RbBaScSi3O9 [No. 14], Mg dopant on a Sc site (Mg_Sc) / r²SCAN with HSE06 band edges (remark: further charges may be stable) / number of unpaired electrons per defect of charge 0: 1 / number of unpaired electrons per defect of charge -1: 0.00
sodium tetrasulfide [No. 122], Cl dopant on a S site (Cl_S), Wyckoff position 16e at (0.03, 0.25, 0.3) / r²SCAN with HSE06 band edges (remark: further charges may be stable) / number of unpaired electrons per defect of charge 0: 1 / number of unpaired electrons per defect of charge -1: 0.00